| compound | symmetry | system | theory | remark | calculated band gap [eV] |
|---|---|---|---|---|---|
| Al$_{2}$CdO$_{4}$ | P2$_{1}$/m | +2% biaxial strain in (001), no Poisson relaxation | HSE06 | - | 4.12 |
| LaMg$_{2}$O$_{6}$Ta | R$\bar{3}$ | under 2.5 GPa pressure | HSE06 | - | 5.93 |
| Mo$_{2}$O$_{6}$TiV | R3 | +1% [0001] uniaxial strain | HSE06 | doubtful | 0.00 |
| Mn$_{3}$NbTe$_{4}$ | P$\bar{4}$3m | - | HSE06 | - | 0.00 |
| ordered Hg$_{0.6}$Cd$_{0.4}$Te | R$\bar{3}$m | - | HSE06 | - | 0.00 |
| AsBInP | R3m | lattice parameters set to GaBPAs values | BEEF-vdW | - | 0.00 |
| Br$_{6}$OsTl | R$\bar{3}$m | - | evGW@r2SCAN | - | 1.98 |
| Fe$_{7}$Ga | I4/mmm | - | HSE06 | - | 0.00 |